Simulation summary

Task: estimate the PBE0-D3(BJ)/SMD//B3LYP-D4 result for the Si–N bond-breaking reaction between OH⁻ and a cluster mimicking silicon nitride (Si(OH)$_{2}$F-NHSiH$_{3}$) under aqueous conditions (3 further explicit waters, etchant at 1 mol/L, associative path) (remark: this method missed its lab check; in ωB97M-V/SMD it lies below a neighboring minimum, so is no barrier from that side).
Answer: Gibbs energy of the third transition state relative to the separated reactants (H transfer, 25 °C) 12.5 kJ/mol

Task: estimate the transition-state theory on HSE06-D3(BJ)//r²SCAN+rVV10 result for methylsilane adsorbed on Si(100)-(2×1):H with one H per dimer atom (1.18 nm² cell) (remark: not checked against measurements).
Answer: log10 of the rate constant of molecular desorption in s⁻¹ (150 °C) 12.1, log10 of the rate constant of molecular desorption in s⁻¹ (250 °C) 12.6 and log10 of the rate constant of molecular desorption in s⁻¹ (350 °C) 13.0